Computed values

1. Au3Zn [Cmce], neutral Au vacancy, site 8e at 0.25 0.25 0.25, Au-rich: r2SCAN formation energy 0.3 eV
2. CrNb$_3$S$_6$ (0001) [P6$_3$22, No. 182], half a layer of Cr termination above 3 S: r2SCAN work function 4.2 eV
3. AgFe(SO$_4$)$_2$ (110) [C2/m, No. 12], O termination above S and O: r2SCAN+U filled surface states above valence top 0.41 eV, tensile surface stress averaged over directions 0.3 N/m
4. K3P [P63/mmc], (10-11) surface, ending in K over 2 K, from the bulk band edges: HSE06 electron affinity 1.2 eV